DFT results

A surface Ru atom (bonded to 6 Al and 4 Ru, and to N and Hf of the adsorbate; 0.2 Å above the adsorbate-free surface's top heavy atom) beside intact adsorbed HfCp(NMe2)3 on bare RuAl(110) (coverage 1.00 per nm²) was studied in r2SCAN ΔSCF on r2SCAN+rVV10 geometries (remark: its lab check passed, but had no case like this; partly dissociated, with a bond stretched by over 18%; at best metastable, as a reacted form is lower), where its ΔE$_B$(Ru 3d5/2) relative to the substrate line equals 0.30 eV, its initial-state term of ΔE$_B$(Ru 3d5/2) relative to the substrate line equals 0.32 eV and its screening component of the substrate-referenced ruthenium 3d5/2 binding-energy shift equals -0.02 eV.